When B3 aluminum antimonide is calculated with r²SCAN, the unit-cell edge length a is 6.184 Å, the density is 4.179 g cm⁻³, the average nearest-neighbor distance ⟨d_NN⟩ is 2.678 Å and the minimum interatomic distance is 2.678 Å. Experimentally, AlSb (F-43m) has a = 6.136 Å (sphalerite, 298 K) and a density of 4.26 g/cm³ (300 K).